Simulation summary

With revTPSS, we obtain for Mg2Sc2Hf (I4/mmm) (on the lattice of Mg2Sc2Ti) a N(E) within ~0.2 eV of E_F of 0.817 states/eV per atom. With r²SCAN+rVV10, we obtain for potassium trifluoroargentate(II) (KAgF₃) (Pm3̄m) a N(E) within ~0.4 eV of E_F of 0.267 states/eV per atom.